Calculated properties

With DFT (r2SCAN), we obtain for a Ga atom (bonded to 4 O; 3.00 Å from the defect) at an O vacancy (charge 0; the missing O was bonded to 1 Ga and 2 Zn; nearest metals Ga at 1.4 Å, Zn at 1.8 Å, Zn at 1.9 Å, Ga at 2.9 Å and Ga at 3.0 Å) in amorphous InGaZnO4 (cooled at 3 K/ps) (remark: such values missed their lab check; a learned potential made the glass) a ⁷¹Ga quadrupolar coupling constant C_Q of 20.2 MHz and an asymmetry parameter of the nuclear quadrupole interaction of 0.79.